Simulation summary

Crystal & Symmetry & System & Method & Remark & Result & lab value \\
\hline
intermetallic Ta2VOs3 & P6_3/mmc & - & r2SCAN meta-GGA & - & magnetic moment per atom 0.0 μ_B/atom & - \\
hafnium osmium silicide Hf2OsSi & Fm-3m & - & r2SCAN meta-GGA & - & E_form -0.3 eV/atom & - \\
4H-BaCrO3 & P63/mmc & - & HSE06 hybrid DFT & - & calculated minimum direct band gap 0.39 eV & - \\
cesium aluminum fluoride Cs2AlF5 & P4/mmm & - & DFT (PBE) & - & theoretical density 3.68 g cm⁻³; decomposition energy (negative if stable) -5 meV atom⁻¹; cohesive energy 4.55 eV/atom & - \\
Tl2SrSiS4 & Ama2 & - & DFT (PBE) & - & E_form -0.9 eV/atom & - \\
Cu5O2(SeO3)2Cl2 & P-1 & - & r²SCAN+rVV10 & - & largest local moment 0.64 μ_B; magnetization 0.00 T; E(lowest non-FM order) − E(FM) -24 meV per magnetic atom & - \\
potassium indium tin sulfide KInSn2S6 & Cmcm & - & HSE06 hybrid DFT & - & calculated Eg 2.5 eV & KInSn2S6 (trigonal, R-3m): band gap = 2.17 eV \\
lanthanum magnesium palladium silicide La5MgPdSi3 & Imm2 & - & r2SCAN meta-GGA & - & V/N 27 Å³ per atom & - \\
lithium lanthanum nickel oxide LiLa2NiO6 & R-3 & species: Li & r2SCAN meta-GGA & - & exothermicity of the reaction with solid Li 3.21 eV per Li atom; first-stage gravimetric Li uptake capacity 1.1 % & - \\
CaCrN2 & R-3m & - & r²SCAN+rVV10 & - & V/N 11 Å³ per atom & - \\
potassium manganese fluoride K2Mn3F12 & R-3m & - & r²SCAN+U & the magnetic order is undecided & largest local moment 4.10 μ_B; magnetization 0.53 T; E(lowest non-FM order) − E(FM) 0.0 meV per magnetic atom & - \\
PtGeSe & Pca21 & - & r²SCANh & - & magnetic moment per atom 0.0 μ_B/atom & - \\
CaO2H2 & P6_3mc & - & DFT (PBE) & - & magnetic moment per atom 0.0 μ_B/atom & - \\
barium erbium selenide BaEr2Se4 & Pnma & - & HSEsol & 4f moments left out & magnetic moment per atom 0.0 μ_B/atom & - \\
manganese iron selenide Mn3Fe2Se6 & C2 & transition: Néel & r²SCAN linear response & - & paramagnetic Curie temperature θp from linear-response theory -1109 K & - \\
potassium cobalt manganese sulfide K2CoMnS4 & F222 & - & r2SCAN meta-GGA & - & magnetic moment per atom 0.0 μ_B/atom & - \\
intermetallic MnFeCo3 & Cm & - & r2SCAN meta-GGA & - & largest local moment 3.36 μ_B; magnetization 2.38 T; absolute spin polarisation at the Fermi level 43 %; E(lowest non-FM order) − E(FM) 147 meV per magnetic atom & - \\
lanthanum copper antimonide La4Cu3Sb8 & I-42m & - & r²SCAN+rVV10 & - & calculated Eg 0.0 eV & - \\
RbAgHgTe2 & Pnma & - & HSE06 hybrid DFT & - & calculated Eg 0.6 eV & - \\
potassium scandium bromide KScBr4 & I4_1/a & - & r2SCAN meta-GGA & - & E_form -1.9 eV/atom & - \\
Hg3Te2Se & C2 & - & r2SCAN meta-GGA & - & V/N 31 Å³ per atom & - \\
Cu2BeSiTe4 & I-4 & - & r2SCAN meta-GGA & - & magnetic moment per atom 0.0 μ_B/atom & - \\
P3O2I7 & Pm & - & optB86b-vdW & - & magnetic moment per atom 0.0 μ_B/atom & - \\
Ca2AlAsS2 & R3m & - & HSE06 hybrid DFT & - & calculated Eg 2.0 eV & - \\
neodymium nickel ruthenium oxide Nd2NiRuO6 & P2_1/c & - & r²SCAN+U & 4f moments left out & largest local moment 1.66 μ_B; magnetization 0.00 T; E(lowest non-FM order) − E(FM) -17 meV per magnetic atom & - \\
ordered MnSe0.25S0.75 & P-43m & - & r2SCAN meta-GGA & - & V/N 22 Å³ per atom & - \\
scandium osmium chloride Sc4OsCl5 & C2/m & - & r2SCAN meta-GGA & - & theoretical density 3.90 g cm⁻³; decomposition energy (negative if stable) 111 meV atom⁻¹; cohesive energy 4.80 eV/atom; density of states at the Fermi energy 0.41 per eV per atom & - \\
rubidium chromium telluride RbCr5Te8 & C2/m & - & r2SCAN meta-GGA & - & theoretical density 5.82 g cm⁻³; decomposition energy (negative if stable) -9 meV atom⁻¹; cohesive energy 3.18 eV/atom; density of states at the Fermi energy 0.20 per eV per atom & - \\
calcium lead iridium oxide Ca2PbIrO6 & P2_1 & - & a learned potential, harmonic, on a structure that the potential relaxed and DFT didn't & - & lowest zone-center optical phonon frequency (MLIP, imaginary shown as negative) 58 cm⁻¹; highest Γ-point phonon frequency without LO-TO splitting (machine-learning potential) 705 cm⁻¹; minimum phonon frequency over cell-doubling q-points with a machine-learned interatomic potential (negative values denote imaginary frequencies) 24 cm⁻¹; MLIP minimum phonon frequency ω_min (negative if imaginary, otherwise 0) 0 cm⁻¹; maximum phonon frequency (machine-learning potential) 705 cm⁻¹; ⟨ωph⟩ (ML potential) 308 cm⁻¹ & - \\
intermetallic Mn2Co3CuAl2 & Pn-3m & - & r2SCAN meta-GGA & - & magnetic moment per atom 1.2 μ_B/atom & - \\
cesium silver rhodium chloride Cs2AgRhCl6 & Fm-3m & - & DFT (PBE) & - & magnetic moment per atom 0.0 μ_B/atom & - \\
La4PI5 & C2/c & - & r²SCAN+rVV10 & - & magnetic moment per atom 0.0 μ_B/atom & - \\